{"formula": "MoGeSi", "sg": "I4mm", "xc": "DFT (PBE)", "unit-cell edge length a [Å]": 3.277, "cell parameter along the c axis [Å]": 8.081, "density [g/cm^3]": 7.526, "mean nearest-neighbour (NN) spacing [Å]": 2.634, "mean Mo–neighbor distance (10 nearest neighbors) [Å]": 2.677}
{"formula": "LiAg₃", "sg": "Pm3̄m", "xc": "r2SCAN meta-GGA", "unit-cell edge length a [Å]": 4.042, "density [g/cm^3]": 8.309, "mean nearest-neighbour (NN) spacing [Å]": 2.858, "mean Ag–neighbor distance (12 nearest neighbors) [Å]": 2.858}